Computed values

formula	case	functional	remark	Maxwellian electron-impact ionization rate coefficient at T_e = 2 eV [m³/s]	Maxwellian electron-impact ionization rate coefficient at T_e = 3 eV [m³/s]	Maxwellian electron-impact ionization rate coefficient at T_e = 5 eV [m³/s]	Maxwellian electron-impact ionization rate coefficient at T_e = 10 eV [m³/s]
gaseous Cu(CO)	name: carbonylcopper	binary-encounter-Bethe (BEB) theory on G0W0 levels//ωB97X-D3(BJ)	not checked against measurements	8.4e-16	3.8e-15	1.6e-14	6e-14
gaseous SnCl3Br	name: bromotrichlorotin	binary-encounter-Bethe (BEB) theory on G0W0 levels//ωB97X-D3(BJ)	not checked against measurements	2.9e-16	3e-15	2.3e-14	1.2e-13
gaseous TeF3	name: tellurium trifluoride	binary-encounter-Bethe (BEB) theory on G0W0 levels//ωB97X-D3(BJ)	not checked against measurements	6.4e-17	7e-16	5.9e-15	3.9e-14
gaseous SbH2Cl	name: chlorodihydridoantimony	binary-encounter-Bethe (BEB) theory on G0W0 levels//ωB97X-D3(BJ)	not checked against measurements	2.9e-16	2.4e-15	1.5e-14	7.4e-14